Simulation summary

Calculations on the reaction O-H* + RuCp2 → O-Ru(C5H5)* + CpH (RuCp2 = bis(cyclopentadienyl)ruthenium) at a full inhibitor layer of (dimethylamino)trimethylsilane (bound by SiMe3(NMe2) + H* → SiC3H9* + C2H7N; 0.7 per nm²) on methylated amorphous SiO2 with 2.8 Si-CH3/nm² and 1.4 OH/nm² (model of SiOCH) (1.45 nm² cell, gas at 10 Pa) with transition-state theory on optB88-vdW//r2SCAN+rVV10 (remark: not checked against measurements; one patch of a glass that a learned potential made; the slab may have a lower form; with estimated vibrations) yield a Arrhenius activation energy of the reaction from the adsorbed state (250 °C) of 2.21 eV, a log10 of the rate constant of the reaction from the adsorbed state in s⁻¹ (250 °C) of -9.3, a log10 of the reverse rate constant in s⁻¹ (250 °C) of 6.9, a Arrhenius activation energy of desorption of the gaseous product (250 °C) of 1.37 eV, a log10 of the rate constant of desorption of the gaseous product in s⁻¹ (250 °C) of 5.4 and a log10 of the reaction probability per collision (250 °C) of -20.5.
Calculations on the bond-breaking step that turns adsorbed SiClF into adsorbed SiCl plus fluorine adatom on Co/Si-terminated CoSi(100) with RPBE//rev-vdW-DF2 (remark: not checked against measurements) yield a reaction energy (each species adsorbed separately) of 0.23 eV.
Calculations on the aqueous reaction H11N7Si4 (SMILES N[Si]12N[SiH]3N[SiH](N[SiH](N3)N1)N2) + H3PO4 → H14N7O4PSi4 (SMILES N[SiH]1N[SiH]2N[SiH](N1)N[Si](N)(OP(=O)(O)O)N2) (undissociated molecules at 1 mol/L in pure water, no explicit solvent) with r2SCAN-D4/SMD//B3LYP-D4 (remark: checked against only a few measurements) yield a Gibbs energy of reaction at 25 °C of -142.7 kJ/mol.
With DFT (PBEsol), we obtain for diffusion of the Si self-interstitial along the coincidence interface of Si-terminated CoSi2(111) with N-terminated WC-type TaN(0001) (matched at 7:12 surface cells, rotated by 10.9°, TaN strained by -2.2% and -2.2%) (remark: the same calculation in r2SCAN missed its lab check; an idealized interface; a path might leave an antisite behind; the defect's lowest form includes an antisite, and might come apart; a lower structure may exist; the clean interface may be only metastable) a migration barrier in the easiest direction minus the bulk's of -0.71 eV and a migration barrier in the easiest direction minus the bulk's, plus the segregation energy of -2.78 eV.
With r2SCAN with HSE06 band edges, we obtain for a C-on-O substitution in B-Nb2O5 (on the 8f site with 2 Nb neighbours at a mean 1.94 Å) (remark: such peaks were too low in GaN) an emission peak if radiative (hole capture at charge -2) of 1.91 eV.
With HSE06-D3(BJ)//r2SCAN+rVV10, we obtain for the reaction N-H* + PCl3 → N-PCl2* + HCl on amorphous Si3N4 with 4.3 NH2 and 4.3 NH per nm² (1.16 nm² cell) (remark: r2SCAN+rVV10 missed its lab check on barriers; its edge-sharing tetrahedra may be unusually reactive; one patch of a glass that a learned potential made; the slab has a lower form) a transition-state energy (relative to the separated reactants) of -0.51 eV.
Calculations on CaNi2Ge2 (space group I4/mmm) ((111) top surface, current along [1-10], single crystal with fully diffuse surfaces) with r2SCAN + a Boltzmann size-effect model (remark: not checked against measurements; its bulk resistivity comes from a calculation that missed its lab check) yield a square-wire resistivity at 295 K (5 nm wide) of 35.0 μΩ cm, a square-wire resistivity at 295 K (10 nm wide) of 27.3 μΩ cm and a square-wire resistivity at 295 K (20 nm wide) of 23.3 μΩ cm.
With HSE06 hybrid DFT, we obtain for the O self-interstitial in cubic Y2O3 (in its lowest form at each charge) (remark: the supercell may bias an open shell's anisotropy; not checked against measurements) a change in formation energy at a hydrostatic volume change of -1.5% (charge +1, Fermi level at the valence band top) of 127 meV, a change in formation energy at a hydrostatic volume change of +1.5% (charge +1, Fermi level at the valence band top) of -126 meV, a change in formation energy at -2% biaxial strain in the (001) plane in the most favourable orientation (charge +1, Fermi level at the valence band top) of 122 meV, a change in formation energy at +2% biaxial strain in the (001) plane in the most favourable orientation (charge +1, Fermi level at the valence band top) of -159 meV, a change in formation energy at -1% strain under uniaxial stress along [110] in the most favourable orientation (charge +1, Fermi level at the valence band top) of 9 meV and a change in formation energy at +1% strain under uniaxial stress along [110] in the most favourable orientation (charge +1, Fermi level at the valence band top) of -69 meV.